GLLB-SC gives a 2D form of Sn3S4Se2 (+1.5% in-plane biaxial strain) (remark: doubtful) a mean electron effective mass of 0.38 electron masses. r2SCAN+D3(BJ)-ATM gives As4O3S3 (C2, #5) a mean electron effective mass of 0.59 electron masses. PBEsol gives ordered CsPbCl1.5Br1.5 (P-4m2, #115) ((001) plane strained biaxially by +2%) a mean electron effective mass of 0.26 electron masses. r²SCAN gives ordered SrZr0.5Ti0.5O3 (P4/mmm, #123) (remark: doubtful) a mean electron effective mass of 0.73 electron masses. LDA gives ordered AlAs0.75Sb0.25 (R3m, #160) a mean electron effective mass of 0.35 electron masses. SCAN gives PbRbI2Br (P4/mmm, #123) (at p = 3 GPa) a mean electron effective mass of 0.13 electron masses. PBEsol gives Al2GaN3 (P3m1, #156) (+3% [0001] uniaxial strain, lateral dimensions fixed) a mean electron effective mass of 0.23 electron masses. PBE predicts that NiRbCl3 (P63/mmc, #194) ((0001) in-plane biaxial strain of -2.25%, no out-of-plane cell relaxation) (remark: doubtful) has a mean electron effective mass of 3.01 electron masses. r2SCAN+rVV10 predicts that CdSO4 (F-43m, #216) (at p = 1.5 GPa) has a mean electron effective mass of 0.56 electron masses. PBE predicts that a 2D form of Sn2TiS4Se2 (remark: doubtful: the gap is so narrow that the bands may be inverted) has a mean electron effective mass of 0.84 electron masses. PBEsol predicts that ordered Cd0.5Zn0.5S (Cm, #8) (ε_[001] = -0.5%, uniaxial) has a mean electron effective mass of 0.14 electron masses. AM05 gives ordered Mg0.5Zn0.5F2 (Cmmm, #65) a mean electron effective mass of 0.50 electron masses. PBE predicts that ordered Ga0.75Al0.25P (R3m, #160) ((0001) plane strained biaxially by -1.2%) has a mean electron effective mass of 0.41 electron masses. PBEsol predicts that Ge3Si3N8 (C2) has a mean electron effective mass of 0.37 electron masses. LDA gives h-BN (P63/mmc, #194) (ε_[1-100] = +1.6%, uniaxial) a mean electron effective mass of 0.51 electron masses. PBE gives RuFeS4 (P2/m) a mean electron effective mass of 0.62 electron masses. PBE predicts that ordered YSc0.5Al0.5N2 (P2/m, #10) (remark: doubtful: the gap is so narrow that the bands may be inverted) has a mean electron effective mass of 0.20 electron masses. LDA predicts that ZrTiO4 (P21) (+3% uniaxial strain along [010], other dimensions held) (remark: doubtful) has a mean electron effective mass of 1.72 electron masses. PBE predicts that CuPbOF (P4/nmm, #129) has a mean electron effective mass of 0.46 electron masses. PBE predicts that ordered Cd0.5Zn0.5Sn0.5Ge0.5O3 (R3, #146) (strained +3.6% in shear between [0001] and [1-100]) has a mean electron effective mass of 0.19 electron masses. revTPSS predicts that TaAgO3 (R-3c, #167) (+1.5% [0001] uniaxial strain, lateral dimensions fixed) has a mean electron effective mass of 0.45 electron masses. PBEsol predicts that ordered PbS0.75Te0.25 (Cm, #8) has a mean electron effective mass of 0.44 electron masses. r²SCAN predicts that Ti2HfBa3O9 (Amm2, #38) (ε_[001] = +2.4%, uniaxial) has a mean electron effective mass of 0.94 electron masses. revPBE+D3(BJ) predicts that a 2D form of BiSb5Se3Te6 (uniaxial strain εxx = -0.75%, x ∥ shortest lattice vector) has a mean electron effective mass of 0.11 electron masses. PBE gives α-Fe2O3 (R-3c) (+3% biaxial strain in the (0001) plane) (remark: doubtful: the run may have ended in a false, metastable or unconverged electronic or spin state) a mean electron effective mass of 3.35 electron masses. optB88-vdW gives AlYLa2O6 (P-6m2, #187) (remark: doubtful) a mean electron effective mass of 0.77 electron masses. r2SCAN+D3(BJ)-ATM predicts that SrHgPI (Pmm2) has a mean electron effective mass of 0.30 electron masses. GFN1-xTB (tight binding) gives a 2D form of ordered ZrS1.5Se0.5 (remark: doubtful) a mean electron effective mass of 6.73 electron masses. PBE+D3(BJ) predicts that CuC5N3H4S (P21, #4) ((001) plane strained biaxially by +1%) has a mean electron effective mass of 5.14 electron masses. PBE gives tetragonal LaOCl a mean electron effective mass of 0.89 electron masses. PBE gives Al5PAs2Sb2 (R3m) a mean electron effective mass of 0.12 electron masses. LDA gives Al2InSb2As (Imm2, #44) a mean electron effective mass of 0.07 electron masses.